Calculated properties

| Formula | Space group | Case | Functional | Remark | Result |
|---|---|---|---|---|---|
| NiSi2 | Fm-3m | Al on Ni's site, rich limits set by the pure elements or spontaneous vacancies, ignoring other compounds | PBEsol on r²SCAN geometries | not checked against measurements | defect formation energy of dissolved Al, Ni-rich chemical potentials, bulk Al reference 3.00 eV; defect formation energy of dissolved Al, Si-rich chemical potentials, bulk Al reference 1.65 eV |
| β-Si3N4 | P63/m, #176 | carbon on the silicon site paired with aluminum on the silicon site (C_Si–Al_Si), μ_tot(q = 0) = 1 μB, μ_tot(q = -1) = 0 μB, q = 0 in a metastable atomic configuration | HSE06 + one-dimensional multiphonon theory | from an extrapolated curve; near or past the s-wave limit, so it only shows fast capture; such values missed their lab check badly, and real capture can be far faster | direct non-radiative multiphonon capture cross-section for holes at 300 K, defect initially in charge state -1 2.4e-13 cm²; direct non-radiative multiphonon capture cross-section for holes at 150 K, defect initially in charge state -1 4.9e-13 cm²; direct non-radiative multiphonon capture cross-section for holes at 450 K, defect initially in charge state -1 1.6e-13 cm²; Cp (300 K, direct multiphonon capture, defect charge q = -1 before capture) 2.8e-06 cm³/s; thermal activation energy of σp near 300 K, hole capture by the defect in charge state -1 -0.03 eV |